Simulation summary

r2SCAN+rVV10 gives MoCl5 adsorbed on a full inhibitor layer of trimethoxy(propyl)silane (bound by Si(nPr)(OMe)3 → SiC5H13O2* + CH2O* + ½ H2; 2.0 per nm²), less one molecule per cell, on clean molybdenum (110) surface (1.54 nm² periodic slab model) a shortest adsorbate–surface Cl–Mo distance (Cl of the adsorbate, Mo of the surface) of 2.52 Å, a shortest Mo–Mo distance between the molecule and the surface of 2.53 Å, a height of the precursor's Mo relative to the undisturbed layer's topmost non-H atom of -3.2 Å and a net Bader charge of the adsorbed molecule of -2.09 e.